Formula & Space group & System & Theory & Result & experimental value \\
\hline
HfAl2SrO6 & #44 & - & PBE & ρ_calc 6.519 g cm⁻³; average nearest-neighbor distance 1.971 Å; unit-cell edge length a 5.377 Å; unit-cell edge length b 7.509 Å; lattice constant c 5.250 Å; ⟨d_NN⟩ (Sr site, 12-fold coordination) 2.697 Å & - \\
InN & - & - & PBEsol & ρ_calc 6.888 g cm⁻³; average nearest-neighbor distance 2.159 Å; unit-cell edge length a 3.541 Å; lattice constant c 5.721 Å; ⟨d_NN⟩ (In site, 4-fold coordination) 2.161 Å & density = 6.78 g/cm³ (wurtzite), a = 3.533, c = 5.692 Å \\
Ni6FePt & #225 & - & PBEsol & ρ_calc 11.19 g cm⁻³; average nearest-neighbor distance 2.511 Å; unit-cell edge length a 7.101 Å; ⟨d_NN⟩ (Pt site, 12-fold coordination) 2.511 Å & - \\
La2PN & #123 & - & PBE & ρ_calc 5.694 g cm⁻³; average nearest-neighbor distance 2.862 Å; unit-cell edge length a 4.047 Å; lattice constant c 5.746 Å; ⟨d_NN⟩ (P site, 6-fold coordination) 2.866 Å & - \\
Cu2O & Pn-3m & +1.5% biaxial strain in the (001) plane & PBEsol & ρ_calc 6.252 g cm⁻³; average nearest-neighbor distance 1.835 Å; shortest center-to-vertex distance in the Cu coordination polyhedron 1.835 Å; maximum first-shell bond length around copper 1.835 Å; strain component in the direction normal to (001) -2.667 % & unstrained Cu2O (cuprite, Pn-3m): density = 6.1 g/cm³ (specific gravity) \\
ordered PbS0.25Se0.75 & #44 & - & LDA & ρ_calc 6.953 g cm⁻³; average nearest-neighbor distance 2.887 Å; unit-cell edge length a 5.037 Å; unit-cell edge length b 12.01 Å; lattice constant c 8.664 Å; ⟨d_NN⟩ (Pb site, 4-fold coordination) 2.918 Å & - \\
Al3SbAs2O12 & #5 & - & PBE & ρ_calc 3.313 g cm⁻³; average nearest-neighbor distance 1.738 Å; unit-cell edge length a 9.132 Å; unit-cell edge length b 5.131 Å; lattice constant c 11.65 Å; angle between the a and c axes of the conventional cell 90.07 ° & - \\
WN & #186 & - & PBE & ρ_calc 13.80 g cm⁻³; average nearest-neighbor distance 2.006 Å; unit-cell edge length a 2.915 Å; lattice constant c 6.471 Å; smallest separation between any tungsten atom and another atom 2.006 Å & WN (phase not stated): density = 15940 kg/m³ \\